When SrY2F8 (space group #123) is calculated with DFT (r2SCAN), the m_e* (∥ ab) is 1.0 m0 and the m_e*[001] is 0.86 m0.
When Na4CuAuP2 (space group #12) is calculated with DFT (r2SCAN), the electron effective mass m_e* at 7° from c is 0.099 m0, the CB effective mass m_e* at 7° from the a* direction is 0.81 m0 and the effective electron mass in the b direction is 0.86 m0.
We ran DFT (r2SCAN) on KBi(IO3)3(OH) (space group #2) and found that its CB effective mass m_e* at 3° from the a* direction is 1.1 m0, its m_e* at 4° from b is 1.4 m0 and its electron effective mass at 5° from c* is 5.4 m0.
We ran r2SCAN+rVV10 on NaBiPaS4 (space group #74) and found that its effective electron mass in the b direction is 5.0 m0, its m_e*[001] is 5.0 m0 and its conduction-band effective mass along a is 12 m0.
We ran r2SCAN+rVV10 on Tl4Nd3DyS8 (space group #166) and found that its m_e* (∥ ab) is 0.66 m0 and its m_e*[001] is 5.8 m0.
When RbKNa2O2 (space group P-3m1) is calculated with DFT (r2SCAN), the m_e* (∥ ab) is 0.41 m0 and the m_e*[001] is 0.33 m0.
When FePdSbO6 (space group #163) is calculated with r2SCAN+U, the m_e* (∥ ab) is 2.9 m0 and the m_e*[001] is 4.0 m0.
When Bi2ZnTiO6 (space group #8) is calculated with r2SCAN+rVV10, the effective electron mass in the b direction is 0.37 m0, the electron effective mass m_e* at 19° from c is 0.52 m0 and the CB effective mass m_e* at 19° from the a* direction is 0.71 m0.
We ran r2SCAN+rVV10 on SbP3Se9 (space group Cc) and found that its effective mass m_n* for electrons 5° away from the a axis is 0.85 m0, its effective electron mass in the b direction is 1.3 m0 and its electron effective mass at 5° from c* is 2.3 m0.
When SrCa3IrO6 (space group #5) is calculated with DFT (r2SCAN), the electron effective mass m_e* at 5° from c is 4.8 m0 and the CB effective mass m_e* at 5° from the a* direction is 30 m0.
When SrMoF6 (space group #2) is calculated with r2SCAN+U, the electron effective mass at 10° from [110] is 21 m0 and the electron effective mass at 18° from [1−11] is 38 m0.
We ran DFT (r2SCAN) on Cs2SrP2O6 (space group #166) and found that its m_e* (∥ ab) is 0.60 m0 and its m_e*[001] is 0.55 m0.
We ran r2SCAN+rVV10 on Na2CrPa2Se6 (space group #2) and found that its electron effective mass at 8° from [10−1] is 4.5 m0, its electron effective mass at 11° from [111] is 11 m0 and its electron effective mass at 24° from [1−11] is 16 m0.
When La2NiGaO6 (space group P21/c) is calculated with r2SCAN+U, the electron effective mass at 11° from c* is 0.96 m0, the effective electron mass in the b direction is 1.9 m0 and the effective mass m_n* for electrons 11° away from the a axis is 6.4 m0.
We ran r2SCAN+U on SrLaVO4 (space group #9) and found that its electron effective mass along [101] is 1.1 m0 and its electron effective mass along [10−1] is 3.5 m0.
When RbPbCrF6 (space group #143) is calculated with r2SCAN+U, the m_e* (∥ ab) is 3.4 m0 and the m_e*[001] is 2.4 m0.
When C3H5N5O3Zn (space group Cc) is calculated with r2SCAN+rVV10, the effective electron mass in the b direction is 2.2 m0, the electron effective mass at 7° from [10−1] is 2.3 m0 and the electron effective mass at 5° from [101] is 3.6 m0.
We ran r2SCAN+rVV10 on C6H8O5 (space group #13) and found that its effective electron mass in the b direction is 1.2 m0, its CB effective mass m_e* at 16° from the a* direction is 1.4 m0 and its electron effective mass m_e* at 16° from c is 2.1 m0.
We ran r2SCAN+U+rVV10 on BiMnO2Cl (space group #11) and found that its effective electron mass in the b direction is 0.56 m0, its m_e*[001] is 0.85 m0 and its m_e* (⊥ bc) is 1.4 m0.
We ran r2SCAN+rVV10 on CuUCl6 (space group #12) and found that its electron effective mass along [10−1] is 0.66 m0 and its electron effective mass along [101] is 5.1 m0.
We ran r2SCAN+U+rVV10 on TiCl3 (space group C2/c) and found that its effective mass m_n* for electrons 13° away from the a axis is 9.5 m0 and its electron effective mass at 13° from c* is 16 m0.
When PbO2 (space group #11) is calculated with r2SCAN+rVV10, the CB effective mass m_e* at 2° from the a* direction is 7.8 m0, the effective electron mass in the b direction is 8.2 m0 and the electron effective mass m_e* at 2° from c is 21 m0.
We ran r2SCAN+rVV10 on AcMg3P3 (space group R-3) and found that its m_e* (∥ ab) is 0.37 m0 and its m_e*[001] is 3.4 m0.
We ran r2SCAN+rVV10 on KAsBr3 (space group #12) and found that its effective electron mass in the b direction is 1.9 m0, its m_e* (⊥ bc) is 2.3 m0 and its m_e*[001] is 27 m0.